| Compound | Space group | Case | Method | Remark | Result |
|---|---|---|---|---|---|
| aqueous cleavage of the Si-O bond of SiF3-OSO2OH (a cluster model of SiO2 in sulfuric acid) by HF with H3O⁺ | - | with 3 extra water molecules treated explicitly, 1 mol L⁻¹ preassembled etchant, via an associative pathway | PBE0-D3(BJ)/SMD//B3LYP-D4 | this method missed its lab check | free energy of activation ΔG_act (25 °C, max. rise from reactants or any prior minimum) 22.2 kJ mol⁻¹; decadic logarithm of the Eyring–Polanyi rate per bond in s⁻¹ at 25 °C with the pre-formed etchant complex at 1 mol dm⁻³ 8.9 |
| PdAl (201) | P213, cubic | outer planes as cut: Pd/Pd/Pd/Pd at depths of 0.0/0.2/0.6/0.8 Å | r²SCAN+rVV10//rev-vdW-DF2 | not checked against measurements | surface energy (at mid-range chemical potentials) 2.35 J m-2 |
| aqueous Si(OH)3-F + H2O reaction (Si–F cleavage assisted by NH3) | - | microsolvated by 3 extra waters, 1 mol/L etchant, associative route | B3LYP-D4/C-PCM | this method missed its lab check | ΔG at 25 °C from the lower to the upper of the two points defining the ωB97M-V barrier 38.3 kJ mol⁻¹ |
| an isolated pair of neutral Sn and Te atoms | - | lowest electronic state found, relative to the separate atoms | scalar-relativistic ωB97M-V | not checked against measurements | two-body interaction energy at 1.4 Å separation 53.41 eV; two-body interaction energy at 1.5 Å separation 34.94 eV; two-body interaction energy at 1.6 Å separation 22.36 eV; two-body interaction energy at 1.8 Å separation 7.584 eV; two-body interaction energy at 2 Å separation 0.510 eV; two-body interaction energy at 2.2 Å separation -2.613 eV |
| a shorted capacitor of tetragonal (P4mm) BaTiO3 (001) between Co-ended CoAl(001) electrodes | - | 17 cation planes thick, ending in BaO, CsCl-type CoAl strained to fit the film, abrupt single-domain model | PBEsol on r²SCAN+rVV10 geometries | not checked against measurements; sensitive to spin; carriers spilled into the film in r2SCAN+rVV10, so barriers and fields reflect a pinned band edge, not the interface | out-of-plane electric field Ez inside the film (negative if antiparallel to P) -1.9 MV/cm |
| Pd2Si | P-62m, hexagonal | H_i, energetically most favorable site, gaseous H2 as the H reservoir | r²SCAN+rVV10 on rescaled r²SCAN geometries | not checked against measurements | heat of solution without zero-point correction 0.69 eV; ZPE-corrected solution energy (ZPE from r2SCAN) 0.70 eV |
| *AlClI2 → *AlClI + *I on theta-CuAl2(001) (Al-terminated) | - | - | optB88-vdW//rev-vdW-DF2 | the same calculation in rev-vdW-DF2 missed its lab check | forward barrier Ea,fwd, referenced to the adsorbed reactant 0.19 eV; transition-state energy referenced to the vapor-phase reactant -2.01 eV |
| (O2)_i in a-InGaZnO4 (270 K/ps quench) | - | next to a cavity, relaxed structure at charge 0: triplet O2 bound to In through one O at 2.57 Å, second O not metal-bound, EF at CBM, vs. O2(g) | HSE06 | a learned potential made the glass; not checked against measurements, and a related check on crystals missed; without dispersion; one site in one model | E_form, charge state 0 0.52 eV; E_form, charge state -1 -0.25 eV; E_form, charge state -2 -0.52 eV |
| hydroxylated α-Al2O3(0001), with 15.3 bridging OH per nm² | - | C atom (in C4H12NSi; bonded to 3 H and C; one of 3 alike) of the adsorbed product of the step O-H* + SiH2(NHtBu)2 → O-SiH2(NHtBu)* + tBuNH2, coverage 0.73 per nm² | PBEsol ΔSCF on r²SCAN+rVV10 geometries | its lab check passed, but had no case like this; the product may have lower forms | binding energy Eb of the carbon 1s level with respect to the vacuum level of the surface without adsorbates (calibrated to one measured line) 289.47 eV |
| vacant O site with 2 fluorine atoms introduced, located close to where amorphous Al2O3 meets the (001) face of bixbyite In2O3 | - | 5.2 Å from interface 1 on the amorphous Al2O3 side | HSE06 | one site in one model; the defect moves or rebonds away from this site; not checked against measurements | binding energy (positive if bound) relative to 2 free F atoms (Fermi level at the CBM of bixbyite In2O3) 10.20 eV |
| Ge | Fd-3m, cubic | Ge-site C impurity at the 90-degree Shockley partial dislocation, Burgers vector 1/6⟨112⟩, line along ⟨110⟩, glide plane (111), core structure: glide set, with the double-period reconstruction, one defect per 16.1 Å of line | HSE06 on r²SCAN geometries | the same calculation in r2SCAN missed its lab check in Si; an electronic state is unsure | binding energy to the dislocation (positive = attractive) at a Fermi level 0.04 eV above the VBM 0.83 eV; binding energy to the dislocation (positive = attractive) at a Fermi level 0.61 eV above the VBM 0.83 eV |
| single Cu atom adsorbed on a pseudomorphic Mo bilayer on Ta(110) | - | - | r²SCAN+rVV10 | this method missed its lab check on metal adatoms; the added element's arrangement is assumed | Eb of the adatom relative to the free atom (negative = bound) -3.690 eV |
| bare Mo(110) versus amorphous SiO2 with 4.1 OH per nm² | - | initial uptake of bis(cyclopentadienyl)dihydridomolybdenum after the inhibitor aniline (100 Pa; a layer with a one-molecule gap in each cell wherever it stays), precursor at 10 Pa | transition-state theory on optB88-vdW//r²SCAN+rVV10 (no better than guessing on published processes) | r2SCAN+rVV10 missed its lab check on sticking probabilities; first steps on ideal surfaces, not a film's selectivity; one patch of a glass that a learned potential made; the limits are for a further step that takes 1 s or no time; the slab has a lower form; this approach missed its lab check on selectivity; uptake on Mo(110) may be too high; uptake on SiO2 may be too high | lower limit of log10 of the uptake-rate ratio Mo(110)/SiO2 at 150 °C 0.0; lower limit of log10 of the uptake-rate ratio Mo(110)/SiO2 at 250 °C 1.1; upper limit of log10 of the uptake rate on Mo(110) over that on SiO2 at 150 °C 2.9; upper limit of log10 of the uptake rate on Mo(110) over that on SiO2 at 250 °C 3.2 |
| (100) 180° domain wall in tetragonal PbTiO3 | - | both lattice directions normal to the polar axis strained by +1% | r²SCAN+rVV10 | this method missed its lab check | DW width 2ξ from tanh fit 3.8 Å |
| non-resonant production of the fragment ion pair Y⁺ + OH⁻ by electron impact on gaseous Y(OH) | - | - | r²SCAN-D4//ωB97X-D3(BJ) | not checked against measurements; a ground state's spin is unsure | thermochemical threshold at 0 K 9.83 eV |
| BF* → B* + F* on Ir(111) | - | - | optB88-vdW//rev-vdW-DF2 | the same calculation in rev-vdW-DF2 missed its lab check | forward barrier Ea,fwd, referenced to the adsorbed reactant 2.67 eV |
| gaseous Se(NH2) | - | name: amidoselenium | ωB97M-V//ωB97X-D3(BJ) | spin-contaminated | cation relaxation energy (E_relaxed − E_neutral geometry) -0.13 eV |
| Ti(N(CH3)2)4 adsorbed on Si-terminated TiSi(210) (axes b < c < a) | - | - | rev-vdW-DF2 | this method missed its lab check; some starts fell apart, so it may be short-lived | E_ads (negative if bound) -1.87 eV; formation energy referenced to solid Ti and gas-phase CH4, NH3 and H2 3.93 eV |
| a-SiN:H ([H] = 20 at.%, cell composition Si44N62H26) | - | one CO molecule, deepest energy well in a single cell, centered 2.99 Å from the closest atom of the undisturbed matrix, with a closest contact of 2.55 Å between C and H | rev-vdW-DF2 on r²SCAN+rVV10 geometries | not checked against measurements; the glass is a bond-switching model; for the intact gas, which may also react with the glass | E_sol (vs. free gas, < 0 if bound) -0.45 eV |
| the reaction Ta(NH2)Br2* → TaBr2* + NH2* on N-terminated ε-TaN(10-11) | - | - | rev-vdW-DF2 | this method puts whole depositions too far uphill | ΔEr (each adsorbed species calculated separately) -0.29 eV |
| a-HfO2-coated a-SiO2 | - | Si atom (bonded to 3 O at 1.65 to 1.74 Å and 1 Ti at 2.61 Å; bonded to the added Ti; 1.3 Å into the amorphous SiO2 from the interface) at Ti on Hf's site (charge -4; spin moment 2 μB; at the interface) in a stack | r²SCAN ΔSCF on HSE06 geometries | atoms' shifts narrowly missed their lab check; one small model of the interface; the mean of any spin-split line; includes a wider rearrangement of the stack; atoms move off their sites; the frozen core made Si's shifts 12% too large in test molecules | Si 2p binding energy shift relative to the average inside the defect-free amorphous SiO2 -2.79 eV |
| Σ57 (445)[1-10] symmetric tilt grain boundary in fcc Rh | - | - | PBEsol | not checked against measurements | work of separation (W_sep) 3.98 J m-2 |
| amorphous Ga2O3 (a-Ga2O3) | - | Ga atom (neighbours O at 1.89, 1.89, 1.90, 1.95 and 2.14 Å; nearest metal Ga at 2.87 Å; 4.27 Å from the defect) at an O vacancy holding one H (charge 0; as H on metal; the missing O was bonded to 3 Ga; nearest metals Ga at 1.6 Å, Ga at 1.8 Å, Ga at 2.0 Å, Ga at 3.2 Å and Ga at 3.4 Å) | HSE06 on r²SCAN geometries | not checked against measurements; a learned potential made the glass; this method's Ga and In couplings were 30 to 70% too small in two measured radicals; the isotropic part lacks core polarization; this form is never the stable one in HSE06 | ⁶⁹Ga isotropic hyperfine coupling constant 72.9 MHz; gallium-69 principal hyperfine value of least magnitude 70.1 MHz; principal ⁶⁹Ga HFCC (middle in magnitude) 70.3 MHz; largest-magnitude principal component of the gallium-69 hyperfine interaction 78.3 MHz |
| Ta3B4 | Immm, orthorhombic | a is the shortest and c the longest lattice vector | r²SCAN + Boltzmann transport with electron-phonon scattering | this method missed its lab check | a-axis phonon-limited resistivity at 295 K 7.64 μΩ·cm; ρph along the b axis at 295 K 10.1 μΩ·cm; phonon-limited electrical resistivity along c at 295 K 11.2 μΩ·cm; electron-phonon resistivity ρe-ph at 295 K (inverse of the orientationally averaged conductivity) 9.40 μΩ·cm; electron mean free path λ at 295 K, from the ρλ product and the phonon-limited resistivity 11.3 nm |
| 4H-SiC(000-1) with bilayer-height steps and H termination away from the reaction site | - | reaction CH3* + H* → CH2* + H2(g) (elimination from an adsorbed fragment; the group's H leaves with the other site's H, and its C atom bonds to that site) at an atom of a step's edge and the lower terrace's nearest (Si-CH3 and C-H), lateral cell area of 2.62 nm² | r²SCAN+rVV10 | not checked against measurements | energy barrier 4.39 eV; ΔE‡_rev (adsorbed products) 1.80 eV |
| electron-impact ion-pair formation from gas-phase AlF2I giving AlF2⁺ and I⁻ | - | - | B2GP-PLYP-D3(BJ)//ωB97X-D3(BJ) | not checked against measurements | thermochemical threshold at 0 K 9.20 eV |
| β-Si3N4(0001) (NH2: 6.0 nm⁻², NH: 6.0 nm⁻²) | - | band of the rock of CH3 bonded to N (the 2nd highest in wavenumber of 3 such; 2 modes per cell) at the reacting site after the step N-H* + SiMe2(NMe2)2 → N-SiMe(NMe2)2* + CH4, A_cell = 1.5 nm² | rev-vdW-DF2 | such values missed their lab check in r2SCAN+rVV10; the product may have lower forms | ω_harm (intensity-weighted mean) 1130 cm^-1 |
| non-crystalline AlF3 | - | reaction Al(PMe3)2* + 3 F* → Al vacancy + AlF3(PMe3)2(g) at a top Al atom (originally bonded to 5 F), A = 1.39 nm² per surface cell | rev-vdW-DF2//r²SCAN+rVV10 | not checked against measurements; a state may be metastable; one site of one small amorphous model | E_des(etch product) 3.65 eV |
| aqueous reaction NH3 + Al(OH)2(NHAl(OH)2(H2O))(H2O) → Al(OH)2(NH2)(H2O) + Al(OH)2(NH2)(H2O) | - | 1 mol dm⁻³ in pure water, undissociated forms, no explicit solvent | r²SCAN-D4/SMD//B3LYP-D4 | checked against only a few measurements | reaction Gibbs energy ΔrG at 25 °C -57.5 kJ mol⁻¹ |
| reaction Ru(C2H5)Cp(CO)2(g) + 7/2 N2H4(g) → Ru(s) + 7 HCN(g) + 2 CO(g) + 17/2 H2(g) | - | - | ωB97M-V with measured sublimation enthalpies | this method missed its lab check | ΔH(298 K) of reaction 6.62 eV |
| gaseous In(NMe2)2 | - | name: bis(dimethylamido)indium | PBE0-D3(BJ)//ωB97X-D3(BJ) | not checked against measurements; a ground state's spin is unsure | adiabatic IP 6.40 eV |
| the gas-phase reaction SbMe2(NEt2) → SbMe2 + NEt2 | - | - | PBE0-D3(BJ) | - | R(Sb-N_LG) in the reactant, LG = leaving group 2.028 Å; total WMBO to the leaving ligand 0.86; relaxed bond stiffness (inverse compliance) of the bond being cleaved 244 N/m; total Bader charge of the departing ligand in the reactant complex -0.54 e; electronic dissociation energy to unrelaxed fragments 232 kJ mol⁻¹ |